Computed values

Formula, Symmetry, Theory, D(EF) [per eV per atom]
N6 Sc2 Ta1 Ti3, #12, r2SCAN, 0.31
VFe3Ir12, P4/mmm, r2SCAN, 0.83
Ba8RhN2, C2/m, r²SCAN+rVV10, 0.46
Y6Ge2TeSe3, C2/m, r²SCAN+rVV10, 0.28
Al1 Os3 Si2, #123, r2SCAN, 0.36
In12Ga3Sn, Pmmm, r2SCAN, 0.44
Al3 C3 Mn4 Zr2, #15, r2SCAN, 0.35
Ca4 Rh1 Zn3, #25, r2SCAN, 0.57
Hf3NbFe8, R3m, r2SCAN, 0.55
Ca1 In2 Pt1, #63, r2SCAN, 0.40
Mg5 Sr3 Zn6, #71, r2SCAN, 0.43
Np2 Rb3 Se6 Zr1, #12, r²SCAN+rVV10, 0.25
Cr1 Fe1 Ru2, #38, r2SCAN, 0.94
Ir4 La2 P3 Zn1, #115, r2SCAN, 0.41
RuCuZnGa, Pmmm, r2SCAN, 0.35
Ga6 Ir4 La1, #187, r2SCAN, 0.39